First-principles data

Compound & Space group & Theory & Result \\
\hline
RbAcTe$_{2}$O$_{8}$ & C2/m & r2SCAN & per-atom electron population of the occupied Rb(4p) states 6.0; mean energy of the filled rubidium 4p states measured from the valence band edge -8.52 eV; per-atom electron population of the occupied Ac(6d) states 1.0; mean energy of the filled actinium 6d states measured from the valence band edge -2.69 eV; per-atom electron population of the occupied Ac(5f) states 0.4; mean energy of the filled actinium 5f states measured from the valence band edge -2.00 eV \\
WFeCo & Imma & r2SCAN & per-atom electron population of the occupied W(5d) states 5.1; band center ε_5d − E$_{F}$ of occupied W states -2.70 eV; per-atom electron population of the occupied Fe(3d) states 6.7; band center ε_3d − E$_{F}$ of occupied Fe states -2.98 eV; per-atom electron population of the occupied Co(3d) states 7.7; band center ε_3d − E$_{F}$ of occupied Co states -2.86 eV \\
C17H13ClFNO3 & P-1 & r2SCAN+rVV10 & per-atom electron population of the occupied N(2p) states 3.5; mean energy of the filled nitrogen 2p states measured from the valence band edge -6.38 eV; per-atom electron population of the occupied Cl(3p) states 5.1; mean energy of the filled chlorine 3p states measured from the valence band edge -3.44 eV; per-atom electron population of the occupied F(2p) states 5.2; mean energy of the filled fluorine 2p states measured from the valence band edge -6.18 eV \\
Rh$_{2}$SnTe & P2$_{1}$/c & r2SCAN & per-atom electron population of the occupied Te(5s) states 1.7; band center ε_5s − E$_{F}$ of occupied Te states -12.94 eV; per-atom electron population of the occupied Te(5p) states 3.9; band center ε_5p − E$_{F}$ of occupied Te states -5.11 eV \\
Y$_{3}$Pt$_{9}$GaB$_{2}$ & P-3m1 & r2SCAN & per-atom electron population of the occupied Y(4d) states 1.9; band center ε_4d − E$_{F}$ of occupied Y states -3.53 eV; per-atom electron population of the occupied Pt(5d) states 8.9; band center ε_5d − E$_{F}$ of occupied Pt states -3.90 eV; per-atom electron population of the occupied Ga(4s) states 1.1; band center ε_4s − E$_{F}$ of occupied Ga states -8.05 eV \\
RbInI$_{2}$ & R-3m & r2SCAN+rVV10 & per-atom electron population of the occupied Rb(4p) states 6.0; mean energy of the filled rubidium 4p states measured from the valence band edge -10.41 eV; per-atom electron population of the occupied In(5s) states 2.0; mean energy of the filled indium 5s states measured from the valence band edge -2.43 eV; per-atom electron population of the occupied In(5p) states 0.9; per-atom electron population of the occupied I(5p) states 5.5 \\
TlHg3Sb2Br3 & Pbcm & r2SCAN+rVV10 & per-atom electron population of the occupied Tl(6s) states 2.0; mean energy of the filled thallium 6s states measured from the valence band edge -4.13 eV; per-atom electron population of the occupied Tl(6p) states 0.9; per-atom electron population of the occupied Hg(5d) states 9.9; mean energy of the filled mercury 5d states measured from the valence band edge -6.47 eV; per-atom electron population of the occupied Sb(5s) states 1.7 \\
FrLi$_{3}$Cl$_{4}$ & Cmcm & r2SCAN & per-atom electron population of the occupied Cl(3p) states 5.8; mean energy of the filled chlorine 3p states measured from the valence band edge -1.11 eV \\